An O atom (bonded to 3 In and 1 Zn at 1.97 to 2.17 Å) in a-InGaZnO (In:Ga:Zn = 3:2:1) (defect-free, quenched sample 8) was studied in r²SCAN with semicore states (remark: such values missed their lab check; a learned potential made the glass; the sign means little, as η is near 1), where its ¹⁷O NMR quadrupolar coupling parameter C_Q equals 2.82 MHz.
Within LAK on r²SCAN geometries, an In atom (bonded to 5 O; 3.82 Å from the defect) at an O vacancy holding two H (charge +2; as one H on metal and a hydroxyl; the missing O was bonded to 2 In and 2 Zn; nearest metals In at 1.9 Å, Zn at 2.1 Å, Zn at 2.2 Å, In at 2.6 Å and Zn at 3.7 Å) in a-InGaZnO (In:Ga:Zn = 5:1:3) (remark: such values missed their lab check, which had only other elements; a learned potential made the glass) is found to have a C_Q(¹¹⁵In) of 241 MHz.